Calculated properties

| Compound | Symmetry | Case | Theory | Density-of-states mass of the electrons in HSE06 [mₑ] |
|---|---|---|---|---|
| hexagonal RhSCl | P6$_3$mc, no. 186 | carriers: electrons | HSE06 with spin-orbit coupling where it matters, at 300 K | 3.37 |
| trigonal LiTiSCl$_3$ | P$\bar{3}$1m, no. 162 | carriers: electrons | HSE06 with spin-orbit coupling where it matters, at 300 K | 3.02 |